First-principles data

PdSeS (Pca21), (010) slab, thickness t = 5.7 Å by GGA-PBEsol => mean distance to the nearest neighbour 2.241 Å, distance between the film's outermost nuclei 3.965 Å, shortest distance between two atoms 2.192 Å
TiW2 (C2/m), (100) slab, thickness t = 11.8 Å by GGA-PBE => mean distance to the nearest neighbour 2.668 Å, distance between the film's outermost nuclei 10.44 Å, shortest distance between two atoms 2.513 Å
MnP-type NiSi, (001) slab, thickness t = 8.3 Å by GGA-PBEsol => mean distance to the nearest neighbour 2.252 Å, distance between the film's outermost nuclei 6.751 Å, shortest distance between two atoms 2.212 Å
Fe2Ni (P-3m1), (10-11) slab, thickness t = 5.9 Å by GGA-PBEsol => mean distance to the nearest neighbour 2.388 Å, distance between the film's outermost nuclei 3.973 Å, shortest distance between two atoms 2.382 Å
TaVC (P3m1), (11-20) surface, 6.1 Å film by GGA-PBE => mean distance to the nearest neighbour 2.026 Å, distance between the film's outermost nuclei 4.511 Å, shortest distance between two atoms 1.935 Å
Li3Cl2I (I4/mmm), (100) slab, thickness t = 3.9 Å by GGA-PBEsol => mean distance to the nearest neighbour 2.446 Å, distance between the film's outermost nuclei 3.168 Å, shortest distance between two atoms 2.337 Å
Cr2CoAl (F-43m), (110) slab, thickness t = 4.0 Å by GGA-PBE (remark: doubtful) => mean distance to the nearest neighbour 2.182 Å, distance between the film's outermost nuclei 2.630 Å, shortest distance between two atoms 1.995 Å
ZrTiSi2 (Pmn21), (100) slab, thickness t = 5.6 Å by GGA-PBEsol => mean distance to the nearest neighbour 2.485 Å, distance between the film's outermost nuclei 3.886 Å, shortest distance between two atoms 2.383 Å
W2MoSi6 (C2/m), (100) slab, thickness t = 3.9 Å by GGA-PBE => mean distance to the nearest neighbour 2.523 Å, distance between the film's outermost nuclei 2.497 Å, shortest distance between two atoms 2.481 Å
MnSb4 (C2/m), (110) slab, thickness t = 3.9 Å by GGA-PBE => mean distance to the nearest neighbour 2.673 Å, distance between the film's outermost nuclei 3.615 Å, shortest distance between two atoms 2.665 Å
Cr3AlO4Cl4 (Amm2), two-dimensional crystal, thickness of 2 layers by rev-vdW-DF2 => mean distance to the nearest neighbour 2.073 Å, height between the outermost atoms 12.84 Å, mean spacing of the layers 7.771 Å
HfSSe (P-3m1), two-dimensional crystal, thickness of 3 layers by PBE+D3(BJ) => mean distance to the nearest neighbour 2.585 Å, height between the outermost atoms 14.91 Å, mean spacing of the layers 5.935 Å
PtNi4Al5 (P4/mmm), (110) slab, thickness t = 4.1 Å by GGA-PBEsol => mean distance to the nearest neighbour 2.456 Å, distance between the film's outermost nuclei 2.216 Å, shortest distance between two atoms 2.434 Å
NiCuAl2 (P4/mmm), (110) slab, thickness t = 8.2 Å by GGA-PBEsol => mean distance to the nearest neighbour 2.463 Å, distance between the film's outermost nuclei 6.319 Å, shortest distance between two atoms 2.384 Å
Sn2SSe3 (P-3m1), two-dimensional crystal, 1L by PBE+D3(BJ) => mean distance to the nearest neighbour 2.668 Å, height between the outermost atoms 3.227 Å, lattice constant a 7.561 Å
HfZrO4 (P-421m), (001) slab, thickness t = 19.3 Å by r²SCAN => mean distance to the nearest neighbour 2.031 Å, distance between the film's outermost nuclei 17.80 Å, shortest distance between two atoms 1.952 Å
Ti2Sn (P63/mmc), (11-20) slab, thickness t = 7.0 Å by GGA-PBEsol => mean distance to the nearest neighbour 2.757 Å, distance between the film's outermost nuclei 5.360 Å, shortest distance between two atoms 2.707 Å
CuSnO2 (P4mm), two-dimensional crystal, 1L by PBE+D3(BJ) => mean distance to the nearest neighbour 2.024 Å, height between the outermost atoms 1.554 Å, lattice constant a 3.826 Å
AlBNP (P3m1), (11-20) surface, 6.3 Å film by r²SCAN => mean distance to the nearest neighbour 1.692 Å, distance between the film's outermost nuclei 5.281 Å, shortest distance between two atoms 1.410 Å
WMoC (P21212), (001) slab, thickness t = 12.0 Å by GGA-PBEsol => mean distance to the nearest neighbour 2.072 Å, distance between the film's outermost nuclei 10.69 Å, shortest distance between two atoms 2.023 Å
MnCoPtNi, (110)-oriented film, thickness ≈ 8 Å, indices referred to the ordered cell, Fe substituted for the outermost Mn by GGA-PBEsol => mean distance to the nearest neighbour 2.450 Å, height between the outermost atoms 6.395 Å, distance from a replaced site to the nearest atom of the rest of the film 2.387 Å
TiSi, (100)-oriented film, thickness ~7 Å, Nb replacing the outermost Ti atoms by GGA-PBEsol => mean distance to the nearest neighbour 2.615 Å, height between the outermost atoms 5.499 Å, distance from a replaced site to the nearest atom of the rest of the film 2.591 Å
CdHgSeTe (P3m1), (11-20) slab, thickness t = 6.8 Å by r²SCAN => mean distance to the nearest neighbour 2.657 Å, distance between the film's outermost nuclei 5.002 Å, shortest distance between two atoms 2.587 Å
TiSb2, (101)-oriented film, thickness ~11 Å, Al replacing the outermost Sb atoms by GGA-PBEsol => mean distance to the nearest neighbour 2.761 Å, height between the outermost atoms 8.647 Å, distance from a replaced site to the nearest atom of the rest of the film 2.716 Å